HgK2Te (Fm-3m) was studied in G₀W₀@r²SCAN (with r²SCAN's spin-orbit coupling added), where its computed lowest direct energy gap at the G0W0 level including spin–orbit interaction equals 2.63 eV and its computed Eg,dir − Eg (G0W0+SOC) equals 0.00 eV.
Within r²SCAN+rVV10, MgSrSbCl (R-3m) (remark: or more) is found to have a hole effective mass in the heaviest direction of 50 m0.
Within DFT-r2SCAN, Cu2AsSe3 (Fdd2) is found to have a net magnetic moment μ of 0.00 μB/atom.
Ba2AgO3 (Cmcm) was studied in DFT-HSE06, where its computed energy gap equals 2.01 eV.
In the lab, BaO2 (I4/mmm) shows a density of 5.43 g/cm³ (tetragonal). Within DFT-r2SCAN, CaC2-type BaO2 is found to have a mass density of 5.65 g/cm³, an E_compound − E_competing phases of -208 meV atom⁻¹ and an energy of cohesion of 4.66 eV per atom.
Within DFT-r2SCAN, MoW2Sc (F-43m) is found to have a modulus of rigidity (G) of 74 GPa and a Young's modulus of 199 GPa.
the Ta2Pb2O7(001) surface (C2) was studied in r²SCAN+rVV10, where its E_vac − E_VBM equals 5.01 eV.
Within DFT-r2SCAN, Co3LiGeO8 (R-3m) is found to have a mass density of 4.84 g/cm³, an E_compound − E_competing phases of 63 meV atom⁻¹, an energy of cohesion of 4.70 eV per atom and a density of states at the Fermi level of 0.22 per eV per atom.
TaCoPb2O6 (Fm-3m) was studied in DFT-r2SCAN, where its compression modulus equals 195 GPa.
Within r²SCAN+rVV10, the In6HgTe4(1-10) surface (P-1) (remark: perhaps lowered by a distortion) is found to have an E_surf of 0.36 J m-2.
Within DFT-r2SCAN, Zr8BiTe15 (Cm) is found to have a compression modulus of 20 GPa.
Within DFT-HSE06, Hf15PdO32 (C2) is found to have a computed SOC-corrected band gap of 3.49 eV.